First-principles data

DFT-HSE06 gives Pt on Si's site next to Se on Si's site in diamond cubic Si (space group Fd-3m) (charge +1, spin 1/2, about C1 symmetry, nucleus: Se with 3 Si at 2.43 Å and 1 Pt at 2.52 Å, part of the defect, 2.52 Å from the atom with the most spin) (remark: sensitive to the k-mesh; rough, as it's sensitive to the k-mesh; the isotropic part lacks core polarization; in a test radical the isotropic part was over 25% off the all-electron value) an isotropic ⁷⁷Se hyperfine coupling a of -28.5 MHz and an axial ⁷⁷Se hyperfine coupling b (A∥ = a + 2b) of -3.50 MHz. DFT-HSE06 predicts that the Se–vacancy complex (SeAs–VGa) in zincblende GaAs (space group F4̄3m) (charge 0, spin 1, about Cs symmetry, nucleus: Se with 3 Ga at 2.47 to 2.48 Å, part of the defect, 3.89 Å from the atom with the most spin) (remark: the ground state is unsure; rough, as it's sensitive to the k-mesh; the isotropic part lacks core polarization; in a test radical the isotropic part was over 25% off the all-electron value) has an isotropic ⁷⁷Se hyperfine coupling a of -5.14 MHz and an axial ⁷⁷Se hyperfine coupling b (A∥ = a + 2b) of 1.67 MHz. r2SCAN on HSE06 geometries gives a Se substitutional (SeC) in cubic diamond (C) (charge -1, spin 1/2, about Cs symmetry, nucleus: Se with 4 C at 1.84 to 1.87 Å, part of the defect and with the most spin) (remark: this charge is never the stable one; probably depends on the cell's size; the isotropic part lacks core polarization; in a test radical the isotropic part was over 25% off the all-electron value) an isotropic ⁷⁷Se hyperfine coupling a of 52.4 MHz and an axial ⁷⁷Se hyperfine coupling b (A∥ = a + 2b) of 121 MHz.